Calculated properties

Within HSE06, the (11-20) surface of Al4P2AsSb (P3m1) (4.0 Å film) is found to have a ⟨d_NN⟩ of 2.362 Å, a film thickness measured between the outermost atomic centers of 3.030 Å and a closest atom–atom distance of 2.292 Å. The (110) surface plane of Al₅Cu₂Ni₂Co (P4mm, No. 99) (6.1 Å film) was studied in HSE06, where its calculated band-gap energy equals 0.0 eV. Within HSE06, a neutral vacant In site (site 2 of 3) in ordered In₀.₃₇₅Ga₀.₂₅Al₀.₃₇₅As (Cm, No. 8) (48-atom cell) is found to have a calculated largest eigenvalue gap in the neighborhood of the Fermi level of 0.936 eV and a calculated HOMO-LUMO energy gap ΔE_HL of 0.000 eV. Within HSE12s, the (112̄0) surface plane of Sn₂CuCo (P6̄m2, No. 187) (10.0 Å film) is found to have a net magnetization of 0.5 μB per atom. Zr on the Ti site in TiS (P6̄m2, No. 187) (1 in 18) was studied in GFN1-xTB (tight binding) (remark: doubtful: this method may have relaxed the cell to another structure than the given one), where its density of states within about 0.4 eV of the Fermi energy equals 2.772 states/eV per atom. Ir3Rh (Pm-3m) was studied in HSE06 (remark: doubtful), where its mean Fermi speed equals 6.898 10⁵ m/s. Within vdW-DF-cx, ZnCa₂NAs (P4/mmm, No. 123) is found to have a density of states within about 0.4 eV of the Fermi energy of 0.116 states/eV per atom. Ti on the Y site in Pd₄Pt₂Y₂B (I4/mmm, No. 139) (12.5% Ti) was studied in r²SCAN, where its lattice parameter a equals 5.890 Å, its unit-cell edge length c equals 8.310 Å, its mean dopant–neighbour distance over the 12 closest atoms equals 2.851 Å and its lattice volume change on a per-atom basis equals -1.333 %. ZrTiVSe6 (Cm) was studied in vdW-DF2, where its volume per atom equals 26 Å3/atom. Within PBEsol, ordered CaMg₀.₅Hg₁.₅O₃ (C2/m, No. 12) is found to have a ΔE_f of -1.7 eV per atom. Within r2SCAN+D3(BJ), a neutral Se-on-S antisite defect (site 3 of 4) in VW₃S₄Se₄ (P3m1, No. 156) (36-atom cell) is found to have a density of states within about 0.4 eV of the Fermi energy of 0.105 states/eV per atom, a spin polarization ratio near the Fermi energy of -41.81 %, a total spin magnetic moment of the cell of 2.822 μB and a largest atomic spin magnetic moment of 0.958 μB. Within mBEEF, a neutral vacant Ta site (next to 8 Ta) in ordered Ta₀.₇₅Nb₀.₂₅ (P4/mmm, No. 123) (32-atom cell) is found to have a density of states within about 0.4 eV of the Fermi energy of 1.254 states/eV per atom. Within r²SCAN, Sr4CaCdN2Bi2 (P4/mmm) is found to have a volume per atom of 26 Å3/atom. Cl on the Br site (5-fold site) in FeNa₂Br₄ (Cmmm, No. 65) (12.5% Cl) was studied in M06-SX, where its calculated largest eigenvalue gap in the neighborhood of the Fermi level equals 4.555 eV, its calculated HOMO-LUMO energy gap ΔE_HL equals 4.555 eV, its total spin magnetic moment of the cell equals 8 μB and its largest atomic spin magnetic moment equals 3.700 μB. P on the O site (site 2 of 3) in Al₄CO₄ (Cmc2₁, No. 36) (1 in 16) was studied in r²SCAN (remark: doubtful), where its calculated largest eigenvalue gap in the neighborhood of the Fermi level equals 0.752 eV. Within HSE06, NiPt₆Mg₅ (Immm, No. 71) is found to have a density of states within about 0.4 eV of the Fermi energy of 0.304 states/eV per atom.